DFT results

C14H13BrN2PdS (space group P-1) by r2SCAN with spin–orbit coupling → valence spin splitting 0.00 meV, valence spin splitting coefficient α 0.00 eV Å, conduction spin splitting 0.00 meV, conduction spin splitting coefficient α 0.00 eV Å
K4CoIr3S8 (space group R-3m) by r2SCAN with spin–orbit coupling → valence spin splitting 0.00 meV, valence spin splitting coefficient α 0.00 eV Å, conduction spin splitting 0.00 meV, conduction spin splitting coefficient α 0.00 eV Å
CaAcPS (space group R3m) by r2SCAN with spin–orbit coupling → valence spin splitting 0.00 meV, conduction spin splitting 3 meV, conduction spin splitting coefficient α 0.18 eV Å
Cs3P6N11 (space group P4132) by r2SCAN with spin–orbit coupling → valence spin splitting 0.00 meV, conduction spin splitting 0.00 meV, conduction spin splitting coefficient α 0.05 eV Å
Cs2B12Cl12 (space group R-3) by r2SCAN with spin–orbit coupling → valence spin splitting 0.00 meV, valence spin splitting coefficient α 0.00 eV Å, conduction spin splitting 0.00 meV, conduction spin splitting coefficient α 0.00 eV Å
C14H16N2O2 (space group P21) by r2SCAN with spin–orbit coupling → valence spin splitting 0.00 meV, conduction spin splitting 0.00 meV
Ag3Sc3HfS8 (space group C2/m) by r2SCAN with spin–orbit coupling → valence spin splitting 0.00 meV, valence spin splitting coefficient α 0.00 eV Å, conduction spin splitting 0.00 meV, conduction spin splitting coefficient α 0.00 eV Å
Bi2(SeO4)(TeO3)2 (space group C2/c) by r2SCAN with spin–orbit coupling → valence spin splitting 0.00 meV, valence spin splitting coefficient α 0.00 eV Å, conduction spin splitting 0.00 meV, conduction spin splitting coefficient α 0.00 eV Å
C16H6AuCuF10N2 (space group P1) by r2SCAN with spin–orbit coupling → valence spin splitting 0.00 meV, conduction spin splitting 0.00 meV
S (space group P212121) by r2SCAN with spin–orbit coupling → valence spin splitting 3 meV, conduction spin splitting 0.00 meV
RbH4Cl (space group Pmmn) by r2SCAN with spin–orbit coupling → valence spin splitting 0.00 meV, valence spin splitting coefficient α 0.00 eV Å, conduction spin splitting 0.00 meV, conduction spin splitting coefficient α 0.00 eV Å
BaTa2V2O11 (space group R-3m) by r2SCAN with spin–orbit coupling → valence spin splitting 0.00 meV, valence spin splitting coefficient α 0.00 eV Å, conduction spin splitting 0.00 meV, conduction spin splitting coefficient α 0.00 eV Å
C4H6N2O4S (space group P-1) by r2SCAN with spin–orbit coupling → valence spin splitting 0.00 meV, valence spin splitting coefficient α 0.00 eV Å, conduction spin splitting 0.00 meV, conduction spin splitting coefficient α 0.00 eV Å
AgC3O2N4H3 (space group P-1) by r2SCAN with spin–orbit coupling → valence spin splitting 0.00 meV, valence spin splitting coefficient α 0.00 eV Å, conduction spin splitting 0.00 meV, conduction spin splitting coefficient α 0.00 eV Å
Cu2Cd3Br8 (space group C2/m) by r2SCAN with spin–orbit coupling → valence spin splitting 0.00 meV, valence spin splitting coefficient α 0.00 eV Å, conduction spin splitting 0.00 meV, conduction spin splitting coefficient α 0.00 eV Å
Rb2TlMg2Br7 (space group I4/mmm) by r2SCAN with spin–orbit coupling → valence spin splitting 0.00 meV, valence spin splitting coefficient α 0.00 eV Å, conduction spin splitting 0.00 meV, conduction spin splitting coefficient α 0.00 eV Å